First-principles data

CuAu-ordered copper indium sulfide (P$\bar{4}$m2, no. 115) (-0.5% [110] uniaxial strain) was studied in HSE06, where its calculated band gap equals 1.25 eV. As measured, unstrained CuInS2 (chalcopyrite, I-42d) has a band gap of 1.5 eV (298 K).
Within HSE03, sodium selenide (Na$_{2}$Se$_{5}$) (C2/m, no. 12) ([001]–[010] shear strain: +1.5%) is found to have a calculated band gap of 0.94 eV.
InGa2 (I4/mmm) (+1% uniaxial strain along [100]) was studied in LDA, where its calculated band gap equals 0.00 eV.
Within TM, Pb5Ge3O8 (I4mm) is found to have a calculated band gap of 1.02 eV.
Within HSE06, Pb4MgS5 (I4) is found to have a calculated band gap of 1.62 eV.
Within rev-vdW-DF2, LiGaSTe (P3m1, no. 156) is found to have a calculated band gap of 0.00 eV.
calcium zinc sulfide (Ca$_{4}$ZnS$_{5}$) (R$\bar{3}$m, no. 166) was studied in PBEsol, where its calculated band gap equals 2.17 eV.
C$_{13}$H$_{17}$Br$_{2}$N$_{5}$O$_{2}$Pt (P$\bar{1}$, no. 2) was studied in M05-2X, where its calculated band gap equals 5.99 eV.